DFT results

Q: What does DFT-PBEsol give for IrNi4Ag3 (No. 156)?
A: The electronic density of states near the Fermi level (within about 0.2 eV) is 1.284 states/eV per atom, the spin polarization near the Fermi level is -55.18 % and the maximum site-projected spin moment is 0.703 μB.

Q: What does DFT-PBEsol give for ZnAu2Ga (No. 194) (pressure: 2.5 GPa)?
A: The electronic density of states near the Fermi level (within about 0.2 eV) is 0.193 states/eV per atom.

Task: estimate the DFT (LDA) result for Ni2W2Si3Ge (No. 99) (applied [100]–[001] shear of +4.5%).
Answer: electronic density of states near the Fermi level (within about 0.2 eV) 0.737 states/eV per atom

Q: What does DFT-r2SCAN give for Ru5Pt3 (No. 12) (lattice fixed to that of Fe5Pt3)?
A: The electronic density of states near the Fermi level (within about 0.2 eV) is 0.976 states/eV per atom.

Task: estimate the SCAN result for RhAl3 (No. 194).
Answer: electronic density of states near the Fermi level (within about 0.2 eV) 0.199 states/eV per atom

Task: estimate the DFT-r2SCAN result for PbZn2SnTe4 (Pmmm) (remark: doubtful: the average over energy may be far from the value at the Fermi level itself, and can even change the other way).
Answer: electronic density of states near the Fermi level (within about 0.2 eV) 0.231 states/eV per atom

Task: estimate the DFT-PBEsol result for YHfNi2 (No. 123).
Answer: electronic density of states near the Fermi level (within about 0.2 eV) 0.850 states/eV per atom and average v_F 3.804 10⁵ m/s

Q: What does WC give for FePt3Zn2 (P4/mmm)?
A: The electronic density of states near the Fermi level (within about 0.2 eV) is 0.610 states/eV per atom, the spin polarization near the Fermi level is -49.17 % and the maximum site-projected spin moment is 3.147 μB.

Q: What does DFT (LDA) give for BaIr2Ga5 (No. 71) (applied [001]–[100] shear of +4.5%)?
A: The electronic density of states near the Fermi level (within about 0.2 eV) is 0.427 states/eV per atom.

Task: estimate the r2SCAN+SOC result for TiCoCuIr (No. 216) (remark: doubtful).
Answer: electronic density of states near the Fermi level (within about 0.2 eV) 1.096 states/eV per atom, maximum site-projected spin moment 1.871 μB and largest orbital moment magnitude on any atom 0.085 μB

Task: estimate the DFT-HSE06 result for Mo4Ag (No. 87).
Answer: electronic density of states near the Fermi level (within about 0.2 eV) 0.746 states/eV per atom, single-crystal elastic constant C11 299.6 GPa, single-crystal elastic constant C12 194.3 GPa, single-crystal elastic constant C13 182.7 GPa, single-crystal elastic constant C33 357.0 GPa and single-crystal elastic constant C44 55.06 GPa

Q: What does DFT-PBEsol give for Pd2Si (P63/mmc) (at 5 GPa)?
A: The electronic density of states near the Fermi level (within about 0.2 eV) is 0.430 states/eV per atom.